{"formula": "As4 Cd1 Ge1 Si1 Zn1", "sg": "I-4", "xc": "PET-OMat-S (machine-learned potential)", "volume [Å³/atom]": 24.2}
{"formula": "Fe1 O8 Rb1 S2", "sg": "P-3", "case": "point defect Fe_{i}^{×}, 36 atoms per supercell, pure elements as reference", "xc": "r2SCAN", "remark": "not the ground state; doubtful: the run may have ended in a false, metastable or unconverged electronic or spin state", "formation energy [eV]": 1.22}